Calculated properties

NaPrO2 [I41/amd], (001) surface, 5.4 Å film
functional: TASK
maximum spin magnetic moment on a single atom: 1.864 μB

palladium platinum fluoride (PdPtF8) [Imm2, No. 44]
functional: BLYP
remark: doubtful: the cell and its end members may not have kept one structure
mixing enthalpy with respect to I41md PdF4 and I41md PtF4: -13.75 meV atom⁻¹

MgCdZn2O4 [Cmmm]
functional: PBE0
calculated largest gap near E_F: 3.309 eV
calculated gap between the highest occupied and lowest unoccupied levels: 3.309 eV

intermetallic HfZrMoZn [P4mm, No. 99]
functional: MACE-MPA-0 (machine-learned potential)
lowest ω_opt(Γ) (< 0 if imaginary): 76.92 cm^-1

silver tin antimonide (Ag6SnSb) [P4/mmm, No. 123], Mg_{Sn}, 1 out of 4
functional: r²SCAN
remark: doubtful
density of electronic states g(E) within roughly 0.4 eV on either side of the Fermi level: 0.286 states/eV per atom

intermetallic TaW5(1 0 0) [C2/m, No. 12], 9.5 Å slab
functional: PBEsol
surface energy σ: 4.38 J/m2

Zr3Nb2CN4 [Cm, No. 8], Vac_{Zr}^× (site 2 of 3), relative to the pure elements, supercell of 30 atoms
functional: HSE06
remark: doubtful: it includes the strain energy of another functional's geometry
energy of formation: 2.19 eV

intermetallic V2CrCo [P4/mmm, No. 123]
functional: r²SCAN
remark: doubtful
cell parameter a: 2.908 Å
c: 5.719 Å
D_calc: 7.304 g/cc
mean NN distance: 2.500 Å
mean separation ⟨d⟩ between vanadium and its 14 closest neighbors: 2.671 Å